| Formula | Case | Method | Remark | Result |
|---|---|---|---|---|
| amorphous SiO2 with 4.1 OH per nm² | reaction O-H* + Ru(EtCp)(dmpd) → O-Ru(EtCp)* + Hdmpd (Ru(EtCp)(dmpd) = (2,4-dimethylpentadienyl)(ethylcyclopentadienyl)ruthenium) at a full inhibitor layer of trimethoxy(propyl)silane (bound by Si(nPr)(OMe)3 + H* → SiC5H13O2* + CH4O; 2.8 per nm²), less one molecule per cell,, 1.45 nm² cell, gas at 10 Pa | transition-state theory on r2SCAN+rVV10 | not checked against measurements; one patch of a glass that a learned potential made; the slab has a lower form; with estimated vibrations | log10 of the desorption rate constant of the gaseous product in s⁻¹ at 250 °C 7.1; log10 of the fraction of impinging molecules that react at 250 °C -12.7 |
| amorphous Al$_{2}$O$_{3}$ surface with an OH density of 7.2 nm⁻² | reaction C5H9O2* + H* → tBuCOOH at a full inhibitor layer of pivalic acid (bound by tBuCOOH + OH* → C5H9O2* + H2O; 3.6 per nm²), 1.11 nm² supercell | transition-state theory on r2SCAN+rVV10 | this method missed its lab check on layers' densities and losses; one patch of a glass that a learned potential made; the slab has a lower form | log10 of the desorption rate constant of the gaseous product in s⁻¹ at 250 °C 8.3 |
| β-Si3N4(0001) with 6.0 OH and 6.0 NH per nm², carrying the product of O-H* + MoCl5 → O-MoCl4* + HCl | reaction MoCl4* + H2 → MoHCl3* + HCl, 1.50 nm² cell, gas at 10 Pa | transition-state theory on r2SCAN+rVV10 | not checked against measurements; the precursor's own reaction is doubtful; the slab has a lower form | log10 of the desorption rate constant of the gaseous product in s⁻¹ at 250 °C 12.2; log10 of the fraction of impinging molecules that react at 250 °C -12.6 |
| amorphous HfO$_{2}$ surface with an OH density of 6.7 nm⁻² | reaction C11H19O2* + H* → Hthd at a full inhibitor layer of 2,2,6,6-tetramethyl-3,5-heptanedione (enol) (bound by Hthd + OH* → C11H19O2* + H2O; 1.7 per nm²), 1.19 nm² supercell | transition-state theory on r2SCAN+rVV10 | this method missed its lab check on layers' densities and losses; one patch of a glass that a learned potential made | log10 of the desorption rate constant of the gaseous product in s⁻¹ at 250 °C 9.9 |
| bare copper(111) | reaction C11H19O2* + H2 → Hthd + H* at a full inhibitor layer of 2,2,6,6-tetramethyl-3,5-heptanedione (enol) (bound by Hthd → C11H19O2* + ½ H2; 1.3 per nm²), 1.48 nm² periodic slab, gas held at 10 Pa | transition-state theory on r2SCAN+rVV10 | this method missed its lab check on layers' densities and losses | log10 of the desorption rate constant of the gaseous product in s⁻¹ at 250 °C 7.1; log10 of the fraction of impinging molecules that react at 250 °C -6.5 |
| amorphous Ta$_{2}$O$_{5}$ surface with an OH density of 4.7 nm⁻² | reaction C3H9OSi* + H2O → C3H10OSi + OH* at a full inhibitor layer of (dimethylamino)trimethylsilane (bound by SiMe3(NMe2) + H* → SiC3H9* + C2H7N; 3.9 per nm²), 1.27 nm² periodic slab, gas held at 10 Pa | transition-state theory on r2SCAN+rVV10 | this method missed its lab check on layers' densities and losses; one patch of a glass that a learned potential made; the slab has a lower form | log10 of the desorption rate constant of the gaseous product in s⁻¹ at 250 °C 10.6; log10 of the fraction of impinging molecules that react at 250 °C -4.6 |